Simulation summary

Formula & Symmetry & Method & Volume [Å³ per atom] \\
\hline
monoclinic InFe$_5$S$_8$ & C2/m & MACE-MPA-0 (machine-learned potential) & 16 \\